TiRh<sub>8</sub>, thin film exposing the (110) face, thickness ≈ 11 Å, indexed as {100} in the underlying cubic cell, Ru substituted for the outermost Rh by vdW-DF2 → calculated E<sub>g</sub> 0.0 eV
Mg<sub>6</sub>Pd<sub>2</sub>Zn (P-3m1), (11-20) facet, 4.6 Å thin film by rev-vdW-DF2 (remark: doubtful) → mean density of states in a window of roughly ±0.2 eV centred on E<sub>F</sub> 0.493 states/eV per atom
CaO<sub>4</sub>Cl<sub>2</sub>, V<sub>Ca</sub><sup>0</sup> defect in a sheet, cell size N<sub>atoms</sub> = 28 by DFT-HSE06 → calculated widest band gap in the vicinity of the Fermi level 3.959 eV, calculated ε(lowest unoccupied) − ε(highest occupied) 0.000 eV, net spin magnetic moment per cell 2 Bohr magnetons, maximum site-projected spin moment 0.080 Bohr magnetons
In<sub>3</sub>Al<sub>6</sub>BC<sub>2</sub> (C2/m) by DFT-PBEsol → density ρ 4.509 g/cm^3, avg. NN distance r<sub>NN</sub> 2.248 Å, a 5.592 Å, length of lattice vector b 9.663 Å, length of lattice vector c 7.625 Å, β (conventional cell) 104.7 degrees
GaAlSb2 (C222), Te substituting for Sb, 16.7% Te by DFT-HSE06 → mean density of states in a window of roughly ±0.4 eV centred on E<sub>F</sub> 0.310 states/eV per atom
YZn<sub>2</sub>Ga (P6<sub>3</sub>/mmc), (10-10) facet, 3.7 Å thin film by PET-OMat-S (machine-learned potential) → surface energy γ 1.2 J/m2
Ba<sub>3</sub>SrCa<sub>2</sub>Tc<sub>2</sub>O<sub>12</sub> (P-4) by DFT-PBEsol → mean density of states in a window of roughly ±0.4 eV centred on E<sub>F</sub> 0.517 states/eV per atom, ΔH<sub>mix</sub> relative to Ba<sub>2</sub>CaTcO<sub>6</sub> (I4/m) and Sr<sub>2</sub>CaTcO<sub>6</sub> (I4/m) 6.005 meV/atom
KPbF<sub>2</sub>Br (Cmcm), (100) facet, 5.9 Å thin film by HISS → electron affinity 2.3 eV
Ce<sub>2</sub>Ni<sub>2</sub>Sn (Immm), (001) facet, 7.7 Å thin film by DFT-PBEsol → surface energy γ 1.3 J/m2
MoMn2B4 (Immm), (100) surface, 4.5 Å film by DFT-PBEsol → total magnetic moment per atom 0.6 μ_B/atom
SrZn<sub>2</sub>InGa (Imm2), (010) facet, 8.7 Å thin film by DFT-PBEsol → electron work function 3.7 eV
Y<sub>2</sub>Pd<sub>4</sub>ZnSi<sub>3</sub> (P-4m2), V<sub>Si</sub><sup>0</sup> defect (5-fold site), cell size N<sub>atoms</sub> = 30 by DFT-r2SCAN → mean density of states in a window of roughly ±0.4 eV centred on E<sub>F</sub> 0.491 states/eV per atom
ScHf5C6 (C2/m), (010) surface, 4.9 Å film by DFT-PBEsol → electron work function 3.8 eV
Y<sub>6</sub>MnSn<sub>2</sub> (P-62m) by DFT-HSE06 → calculated E<sub>g</sub> 0.0 eV
CoPt<sub>2</sub>Ni<sub>9</sub> (P4/mmm) by DFT-r2SCAN → a 3.602 Å, length of lattice vector c 10.61 Å
Zr<sub>4</sub>FeCu<sub>3</sub> (P4/mmm), (110) facet, 11.3 Å thin film by HSE03 → total magnetic moment per atom 0.2 μ_B/atom
CaZrTeO<sub>6</sub> (P312), N<sub>O</sub> defect, substituted fraction x = 1/18 by AM05 (remark: doubtful) → calculated widest band gap in the vicinity of the Fermi level 1.449 eV
Ba<sub>5</sub>Sb<sub>3</sub> (P6<sub>3</sub>/mcm), V<sub>Ba</sub><sup>0</sup> defect (14-fold site), 32-atom supercell, Sb-rich conditions by MACE-MPA-0 (machine-learned potential) → E<sub>f</sub> -1.1 eV
Sn<sub>2</sub>HgBi<sub>2</sub> (P4/mbm) by DFT-HSE06 (remark: doubtful) → mean density of states in a window of roughly ±0.2 eV centred on E<sub>F</sub> 0.408 states/eV per atom
In2AlPSb2 (Cm), Mg substituting for Al (next to 2 P and 2 Sb), 1 in 6 by DFT-PBEsol → energy of substitution -0.2 eV
SnGe<sub>2</sub>Si<sub>3</sub>N<sub>8</sub> (Imm2), C<sub>N</sub> defect (next to 2 Ge and 2 Si), substituted fraction x = 1/16 by MS2 (remark: doubtful) → net spin magnetic moment per cell 0.500 Bohr magnetons, maximum site-projected spin moment 0.126 Bohr magnetons
SrCuInSe<sub>3</sub> (P2<sub>1</sub>/m) by r2SCAN+D3(BJ)-ATM → formation energy per atom -1.1 eV per atom
Pb<sub>3</sub>SnS<sub>3</sub>Se (Cm), V<sub>Pb</sub><sup>0</sup> defect (site 6 of 6), cell size N<sub>atoms</sub> = 48 by DFT-PBEsol → mean outward displacement of first-shell atoms from the defect site 0.111 Å, largest atomic shift in the host crystal 0.182 Å
TiMoCu (P4/nmm), Ti<sub>Cu</sub><sup>0</sup> defect, 24-site supercell, all Δμ = 0 relative to the elemental phases by DFT-HSE06 (remark: doubtful: it includes the strain energy of another functional's geometry) → E<sub>f</sub> 1.8 eV